Calculated properties

DFT-r2SCAN run on trigonal RbYSe2O8 [#147] finished: energy above hull = 14 meV/atom, cohesive energy = 4.41 eV/atom, density = 3.58 g/cm³
DFT-r2SCAN run on AgTeO3 [P21/c] finished: nearest neighbours (Te–O) = 1.86 Å, nearest neighbours (Ag–O) = 2.23 Å
DFT-r2SCAN run on rhombohedral Al3YGe3 [#148] finished: field gradient Vzz (Y) = 0.52 ×10²¹ V/m², field gradient's asymmetry (Y) = 0.00, field gradient Vzz (Al) = -0.38 ×10²¹ V/m², field gradient's asymmetry (Al) = 0.86, quadrupole coupling size (Al) = 1.36 MHz, highest NQR line (Al) = 0.367 MHz
DFT-r2SCAN run on orthorhombic NpMgSr2S5 [#36] finished: electron effective mass = 7.60 electron masses
DFT-HSE06 run on K2VCl4 [I4/mmm] finished: computed band gap = 4.0 eV
DFT-r2SCAN run on hexagonal In5IrLa3 [#189] finished: mean interband ε2 from 800 to 2500 nm = 27
DFT-r2SCAN run on cubic RuV15 [#221], Mössbauer signal from 99Ru nuclei finished: isomer shift against Ru metal (Ru) = 0.26 mm/s, quadrupole coupling (Ru) = 0.00 mm/s
DFT-r2SCAN run on trigonal Fe8W3Hf [#156] finished: magnetisation = 1.44 T, spin polarisation at Fermi level = 39 %
DFT-r2SCAN run on Co3PtAl4 [P4/mmm] finished: interband ε2 (3 eV) = 11, interband ε2 (5 eV) = 8.2
r2SCAN+rVV10 run on monoclinic Bi3InMgLa [#11] finished: permittivity at 633 nm (ε1) = 10, permittivity at 633 nm (ε2) = 24
DFT-r2SCAN run on tetragonal Fe3Al (triiron aluminide) [#123] finished: colour CIELAB (L*) = 78, colour CIELAB (a*) = 0.00, colour CIELAB (b*) = 0.00, colour CIELAB (C*) = 1
DFT-r2SCAN run on tetragonal Rh2MgGe [#123] finished: interband ε2 (3 eV) = 15, interband ε2 (5 eV) = 7.0
DFT-r2SCAN run on orthorhombic Al3Ir2NiTiHf2 [#38] finished: colour CIELAB (L*) = 78, colour CIELAB (a*) = 2, colour CIELAB (b*) = 2, colour CIELAB (C*) = 3
DFT-r2SCAN run on tetragonal AlIn2Y [#123] finished: bulk modulus = 65 GPa
r2SCAN+SOC run on tetragonal Ni12MnGe3 [#123] finished: spin magnetisation = 0.48 T
DFT-r2SCAN run on tetragonal IrRu2ScC [#123] finished: absorption of a small sphere in water (400 to 700 nm) = 6.5 μm²/μm³, absorption of a small sphere in water (700 to 1350 nm) = 4.5 μm²/μm³